Simulation summary

crystal & system & functional & remark & lowest-energy charge state over the entire Si₀.₇₅Ge₀.₂₅ bandgap [e] \\
\hline
Si dangling bond (backed by two Ge and one Si) with P in place of the Si near the interface of HfO2/SiO2 on Si0.75Ge0.25(001) strained to Si & 0.6 Å into Si₀.₇₅Ge₀.₂₅ from interface 4, the lower-side (001) Si₀.₇₅Ge₀.₂₅–SiO₂ interface & HSE06 hybrid DFT & one site in one model; shallow levels aren't counted & 0.00 \\
Si dangling bond (backed by two Si and one Ge) with added H near the interface of SiO2 on Si0.75Ge0.25(110) strained to Si & depth in Si₀.₇₅Ge₀.₂₅ = 0.9 Å, relative to interface 2 & HSE06 hybrid DFT & one site in one model; shallow levels aren't counted; a lower structure may be missing & 0.00 \\